DFT results

When an O atom (bonded to 3 In at 2.08 to 2.13 Å) in amorphous In-Zn oxide (In:Zn = 1:3) (defect-free, quenched sample 5) is calculated with r2SCAN with semicore states (remark: such values missed their lab check; a learned potential made the glass), the oxygen-17 quadrupolar coupling C_Q is 4.31 MHz. When an O atom (neighbours Ga at 1.76 Å (which has 4 O), Ga at 1.77 Å (4 O); 3.58 Å from the defect) at an O vacancy (charge +2; the missing O was bonded to 3 Ga and 1 Zn; nearest metals Ga at 2.4 Å, Ga at 2.4 Å, Ga at 2.5 Å, Zn at 2.7 Å and Zn at 3.0 Å) in amorphous Ga-Zn mixed oxide with a molar Ga-to-Zn ratio of 2:1 is calculated with r2SCAN meta-GGA (remark: such values missed their lab check; a learned potential made the glass; includes a lasting rearrangement of the glass), the oxygen-17 quadrupolar coupling C_Q is 4.80 MHz and the η_Q is 0.86. We ran HSE06 on r2SCAN geometries on an O atom (bonded to 2 In and 2 Zn; 3.29 Å from the defect) at an O vacancy holding one H (charge +1; as H on metal; the missing O was bonded to 4 Zn; nearest metals Zn at 1.8 Å, Zn at 1.8 Å, Zn at 2.0 Å, Zn at 2.4 Å and Zn at 3.1 Å) in amorphous In-Zn oxide (In:Zn = 1:2) (remark: such values missed their lab check; a learned potential made the glass) and found that its oxygen-17 quadrupolar coupling C_Q is 1.45 MHz. When an O atom (bonded to 3 In; 2.97 Å from the defect) at interstitial H (charge -1; as H on metal; nearest metals In at 1.8 Å, Ga at 2.3 Å, In at 2.9 Å, In at 2.9 Å and In at 3.7 Å) in amorphous indium gallium zinc oxide with an atomic ratio of In:Ga:Zn = 10:1:1 is calculated with LAK on r2SCAN geometries (remark: such values missed their lab check; a learned potential made the glass; usually not the lowest form at this charge), the oxygen-17 quadrupolar coupling C_Q is 3.96 MHz. When an O atom (bonded to 1 In and 3 Zn; 3.05 Å from the defect) at interstitial H (charge -1; as H on metal; nearest metals Zn at 1.6 Å, In at 2.0 Å, In at 2.7 Å, Zn at 2.7 Å and Zn at 2.8 Å) in amorphous In-Zn mixed oxide with a molar In-to-Zn ratio of 1:1 is calculated with r2SCAN meta-GGA (remark: such values missed their lab check; a learned potential made the glass; usually not the lowest form at this charge; includes a lasting rearrangement of the glass), the oxygen-17 quadrupolar coupling C_Q is -1.75 MHz and the η_Q is 0.40. We ran r2SCAN meta-GGA on an O atom (bonded to 3 In; 3.79 Å from the defect) at an O vacancy (charge 0; the missing O was bonded to 4 In; nearest metals In at 1.8 Å, In at 2.0 Å, In at 2.4 Å, In at 2.6 Å and In at 3.3 Å) in amorphous In-Ga mixed oxide with a molar In-to-Ga ratio of 3:1 (remark: such values missed their lab check; a learned potential made the glass; it may ionize in a larger cell) and found that its oxygen-17 quadrupolar coupling C_Q is 4.53 MHz and its η_Q is 0.54. When an O atom (bonded to 4 In at 2.10 to 2.45 Å) in am-In2O3 (no defects, quench #5) is calculated with r2SCAN with semicore states (remark: such values missed their lab check; a learned potential made the glass), the oxygen-17 quadrupolar coupling C_Q is -3.54 MHz. We ran LAK on r2SCAN geometries on an O atom (bonded to 2 In and 2 Zn; 3.06 Å from the defect) at interstitial H (charge -1; as H on metal; nearest metals Zn at 1.6 Å, Zn at 2.2 Å, Zn at 2.7 Å, In at 2.8 Å and Zn at 3.0 Å) in amorphous In-Zn mixed oxide with a molar In-to-Zn ratio of 2:1 (remark: such values missed their lab check; a learned potential made the glass; usually not the lowest form at this charge; includes a lasting rearrangement of the glass) and found that its oxygen-17 quadrupolar coupling C_Q is 2.59 MHz. When an O atom (bonded to 2 In, 1 Ga and 1 Zn at 1.94 to 2.27 Å) in amorphous indium gallium zinc oxide with an atomic ratio of In:Ga:Zn = 3:1:1 (no defects, quench #7) is calculated with LAK on r2SCAN geometries (remark: such values missed their lab check; a learned potential made the glass; the sign means little, as η is near 1), the oxygen-17 quadrupolar coupling C_Q is 1.85 MHz. We ran HSE06 on r2SCAN geometries on an O atom (bonded to 4 Zn; 2.52 Å from the defect) at an O vacancy (charge 0; the missing O was bonded to 1 Ga and 2 Zn; nearest metals Zn at 1.3 Å, Ga at 1.6 Å, Ga at 2.8 Å, Zn at 2.9 Å and Zn at 3.4 Å) in amorphous indium gallium zinc oxide with an atomic ratio of In:Ga:Zn = 1:3:6 (remark: such values missed their lab check; a learned potential made the glass) and found that its oxygen-17 quadrupolar coupling C_Q is 2.35 MHz. When an O atom (bonded to 2 Ga and 1 Zn; 2.82 Å from the defect) at interstitial H (charge -1; as a hydroxyl; nearest metals Ga at 2.2 Å, Zn at 2.4 Å, Zn at 2.5 Å, Ga at 2.5 Å and Zn at 2.6 Å) in amorphous In-Ga-Zn oxide (In:Ga:Zn = 1:2:1) is calculated with LAK on r2SCAN geometries (remark: such values missed their lab check; a learned potential made the glass; metals trap two of the electrons, and in HSE06 such forms are almost never as stable as charge +1; includes a lasting rearrangement of the glass), the oxygen-17 quadrupolar coupling C_Q is 5.19 MHz. When an O atom (bonded to 1 Ga and 2 Zn at 1.81 to 1.94 Å) in amorphous Ga-Zn mixed oxide with a molar Ga-to-Zn ratio of 1:1 (no defects, quench #8) is calculated with LAK on r2SCAN geometries (remark: such values missed their lab check; a learned potential made the glass; the sign means little, as η is near 1), the oxygen-17 quadrupolar coupling C_Q is 3.47 MHz. We ran r2SCAN meta-GGA on an O atom (bonded to 3 In and 1 Ga; 3.68 Å from the defect) at interstitial H (charge +1; as a hydroxyl; nearest metals Ga at 2.4 Å, In at 2.6 Å, In at 2.7 Å, In at 3.0 Å and Ga at 3.1 Å) in amorphous In-Ga oxide (In:Ga = 1:2) (remark: such values missed their lab check; a learned potential made the glass) and found that its oxygen-17 quadrupolar coupling C_Q is 2.21 MHz and its η_Q is 0.49. When an O atom (bonded to 4 Zn; 3.81 Å from the defect) at interstitial H (charge +1; as a hydroxyl; nearest metals Ga at 2.5 Å, Zn at 2.5 Å, Zn at 2.8 Å, Ga at 3.0 Å and Zn at 3.3 Å) in amorphous Ga-Zn oxide (Ga:Zn = 1:2) is calculated with LAK on r2SCAN geometries (remark: such values missed their lab check; a learned potential made the glass; includes a lasting rearrangement of the glass; the sign means little, as η is near 1), the oxygen-17 quadrupolar coupling C_Q is 1.91 MHz. When an O atom (bonded to 3 In and 1 Ga; 3.44 Å from the defect) at interstitial H (charge -1; as H on metal; nearest metals In at 2.0 Å, In at 2.0 Å, Ga at 3.0 Å, Ga at 3.2 Å and In at 3.5 Å) in amorphous In-Ga mixed oxide with a molar In-to-Ga ratio of 2:1 is calculated with HSE06 on r2SCAN geometries (remark: such values missed their lab check; a learned potential made the glass; usually not the lowest form at this charge; includes a lasting rearrangement of the glass), the oxygen-17 quadrupolar coupling C_Q is -3.81 MHz. We ran LAK on r2SCAN geometries on an O atom (bonded to 3 In and 1 Ga at 2.05 to 2.20 Å) in amorphous indium gallium zinc oxide with an atomic ratio of In:Ga:Zn = 3:2:1 (no defects, quench #7) (remark: such values missed their lab check; a learned potential made the glass) and found that its oxygen-17 quadrupolar coupling C_Q is -1.95 MHz.